Calculated properties

Compound	Space group	Functional	Remark	Result
ordered Hg0.75Cd0.25S	No. 31	GW (G₀W₀@HSE06)	-	theoretical direct gap Eg^dir 1.14 eV; Z factor at the valence band edge 0.76; Z factor at the conduction band edge 0.80; theoretical band gap in the presence of spin-orbit coupling 1.10 eV; theoretical direct band gap with SOC 1.10 eV
Ba3Mg3Zn8	No. 71	r²SCAN	-	L* value 86; CIELAB red-green coordinate a* -1; yellowness (b*) 8; C* (CIELAB color) 8
NiPd4Ag	No. 123	r²SCAN + SOC	-	Ni orbital moment for magnetization along the c axis 0.064 μ_B; orbital moment per Ni atom (M ∥ a) 0.066 μ_B
ZnGa4Al7	No. 164	r²SCAN	metallic, and in good metals electrons carry most of the heat	B/G 4.18; longitudinal acoustic velocity 4.80 km s⁻¹; transverse sound velocity 2.05 km s⁻¹; Debye-averaged speed of sound 2.31 km s⁻¹; θD 272 K; minimum lattice thermal conductivity κ_min 0.77 W/mK
BaSrAuN	No. 63	r²SCAN+rVV10 shifted to the HSE06 gap	-	refractive index extrapolated to infinite wavelength 4.33; electronic dielectric constant 18.7; index of refraction n for 589 nm light 3.10; zero-frequency electronic birefringence Δn(0) 1.256; birefringence value (Δn) at λ = 589 nm 1.657; photon energy at which the direct absorption coefficient reaches 1 μm⁻¹ 0.24 eV
RhPd2Bi	No. 123	r²SCAN	-	position of the reflectivity dip 670 nm; reflectance at the dip minimum 61 %
CaF	No. 129	r²SCAN+rVV10	-	number of 2p electrons per fluorine atom in filled states 5.8; occupied F 2p band center relative to the Fermi level -8.21 eV
Gd2H4Se	No. 166	r²SCAN	-	conduction-band effective mass 1.80 m_0